Computed values

* WCrO4 [Cmmm], Bi substituting for W, 1 in 4: mBEEF (remark: not the ground state) density of states within about 0.4 eV of the Fermi level 0.090 states/eV per atom, spin polarisation near the Fermi level 83.45 %, net spin moment of the cell 13 μB, largest spin moment on one atom 2.961 μB
* delafossite PdCoO2 [R-3m, no. 166], Nb incorporated on the Co sublattice, 1/7 substitution: DFT (PBEsol) (remark: doubtful: the average over energy may be far from the value at the Fermi level itself, and can even change the other way) density of states within about 0.4 eV of the Fermi level 0.420 states/eV per atom
* monoclinic zirconium cobalt sulfide Zr2CoS4 [Cm, no. 8], P incorporated on the S sublattice (site 4 of 4), 25% P doping: OFR2 density of states within about 0.4 eV of the Fermi level 0.331 states/eV per atom, spin polarisation near the Fermi level -65.39 %, net spin moment of the cell 1.986 μB, largest spin moment on one atom 1.723 μB
* L12 TiRh3, Cu incorporated on the Rh sublattice, 8.33% Cu doping: SG4 density of states within about 0.4 eV of the Fermi level 0.844 states/eV per atom
* TiCo4Al5 [P4/mmm], neutral Co-on-Ti antisite, 40-atom cell: DFT (PBEsol) density of states within about 0.4 eV of the Fermi level 0.570 states/eV per atom, spin polarisation near the Fermi level -2.81 %, net spin moment of the cell 1.899 μB, largest spin moment on one atom 1.230 μB
* MgCdTe2 [C2/m], neutral Cd-on-Te antisite (next to 2 Cd and 4 Mg), 48-atom cell: r2SCAN+SOC density of states within about 0.4 eV of the Fermi level 0.104 states/eV per atom
* Ba5Pd2Bi [Fmmm]: r2SCAN+SOC density of states within about 0.4 eV of the Fermi level 0.806 states/eV per atom
* orthorhombic BaAuSn intermetallic [Imm2, no. 44]: r2SCAN meta-GGA density of states within about 0.4 eV of the Fermi level 0.352 states/eV per atom
* tetragonal zirconium tungsten oxide ZrWO4 [I4_1/amd, no. 141], neutral interstitial Ne, simulation box of 24 atoms: rev-vdW-DF2 density of states within about 0.4 eV of the Fermi level 0.634 states/eV per atom
* tetragonal Ni5GaBi intermetallic [P4/mmm, no. 123], neutral Ni on the Ga site, simulation box of 28 atoms: r2SCAN meta-GGA density of states within about 0.4 eV of the Fermi level 0.782 states/eV per atom, spin polarisation near the Fermi level -33.08 %, largest spin moment on one atom 0.868 μB
* Ba3Mg4Au4 [Immm], neutral Ba vacancy (14-fold site), 33-atom cell: r2SCAN meta-GGA density of states within about 0.4 eV of the Fermi level 0.497 states/eV per atom
* cubic Sc2AgGa intermetallic [Fm-3m, no. 225], Pt incorporated on the Ga sublattice, 1/8 substitution: DFT (PBEsol) density of states within about 0.4 eV of the Fermi level 0.817 states/eV per atom
* orthorhombic ruthenium cobalt silicide RuCo3Si8 [Fmmm, no. 69]: DFT (PBEsol) density of states within about 0.4 eV of the Fermi level 0.440 states/eV per atom
* tetragonal ZrCuAl2 intermetallic [P4/mmm, no. 123], Ga incorporated on the Al sublattice, 1/16 substitution: r2SCAN meta-GGA density of states within about 0.4 eV of the Fermi level 0.377 states/eV per atom
* A15 Nb3Te: HSEsol density of states within about 0.4 eV of the Fermi level 0.389 states/eV per atom
* D011 NiAl3, Pt incorporated on the Ni sublattice, 1/8 substitution: HISS density of states within about 0.4 eV of the Fermi level 0.216 states/eV per atom
* cubic TiAl7 intermetallic [Fm-3m, no. 225]: DFT-LDA density of states within about 0.4 eV of the Fermi level 0.615 states/eV per atom
* ZrTiVN3 [P3m1]: rSCAN (remark: doubtful: the cell's symmetry or starting geometry may have kept it from a lower structure) density of states within about 0.4 eV of the Fermi level 0.553 states/eV per atom
* L11 PtCu [R-3m]: EV93 density of states within about 0.4 eV of the Fermi level 0.529 states/eV per atom
* monoclinic hafnium titanium niobium silicide Hf2TiNbSi8 [Pm, no. 6], neutral Si monovacancy (site 4 of 8), simulation box of 24 atoms: OFR2 density of states within about 0.4 eV of the Fermi level 0.305 states/eV per atom
* cubic MgRh2In intermetallic [Fm-3m, no. 225]: BLYP density of states within about 0.4 eV of the Fermi level 0.358 states/eV per atom
* tetragonal titanium copper antimonide TiCuSb [I4/mmm, no. 139], neutral Ti monovacancy, simulation box of 30 atoms: BEEF-vdW density of states within about 0.4 eV of the Fermi level 0.567 states/eV per atom
* hexagonal PdAu3 intermetallic [P6_3/mmc, no. 194], Li incorporated on the Pd sublattice, 1/6 substitution: r2SCAN meta-GGA density of states within about 0.4 eV of the Fermi level 0.309 states/eV per atom
* hexagonal MnCoGe, Ga incorporated on the Co sublattice, 1/12 substitution: DFT (PBEsol) density of states within about 0.4 eV of the Fermi level 0.782 states/eV per atom, spin polarisation near the Fermi level -12.96 %, net spin moment of the cell 32.23 μB, largest spin moment on one atom 2.499 μB
* rhombohedral yttrium indium nitride Y2InN [R-3m, no. 166]: HSE06 hybrid DFT density of states within about 0.4 eV of the Fermi level 0.411 states/eV per atom
* hexagonal Zn4Al3 intermetallic [P6_3/m, no. 176], neutral Zn on the Al site, simulation box of 28 atoms: DFT-LDA density of states within about 0.4 eV of the Fermi level 0.345 states/eV per atom
* trigonal HfSnS3Te [P3m1, no. 156]: r2SCAN+D3(BJ)+SOC (remark: doubtful) density of states within about 0.4 eV of the Fermi level 0.226 states/eV per atom
* rhombohedral iron thallium oxide FeTlO3 [R-3, no. 148]: DFT (PBEsol) (remark: not the ground state) density of states within about 0.4 eV of the Fermi level 0.464 states/eV per atom, spin polarisation near the Fermi level -33.80 %, largest spin moment on one atom 1.841 μB
* Pt2Se3Te [P1]: r2SCAN meta-GGA density of states within about 0.4 eV of the Fermi level 0.271 states/eV per atom
* ScCo2Sn [Fm-3m], Hf substituting for Sc, 1 in 8: DFT (PBEsol) density of states within about 0.4 eV of the Fermi level 0.530 states/eV per atom, spin polarisation near the Fermi level 28.15 %, net spin moment of the cell 9.155 μB, largest spin moment on one atom 0.691 μB
* monoclinic yttrium scandium selenide Y4ScSe7 [Cm, no. 8], P incorporated on the Se sublattice (site 5 of 7), 1/21 substitution: DFT (PBEsol) density of states within about 0.4 eV of the Fermi level 0.176 states/eV per atom
* Be2Ru [P63/mmc]: r2SCAN meta-GGA density of states within about 0.4 eV of the Fermi level 0.604 states/eV per atom